First-principles data

* SrPtIn (space group P213): DFT (r2SCAN) density of states within about 0.4 eV of the Fermi level 0.467 states/eV per atom
* Yb3AuIn3Ge2(10-10) slab (space group P-62m), 18.9 Å film: DFT (r2SCAN) surface energy 0.87 J/m2
* Sr2Rh (space group Fm-3m): r²SCAN+D3(BJ) volume 31.5 Å³/atom
* Nb8Rh (space group I4/mmm), (110) surface, 20.5 Å film: DFT (LDA) (remark: doubtful: it includes the strain energy of another functional's geometry) surface energy 2.85 J/m2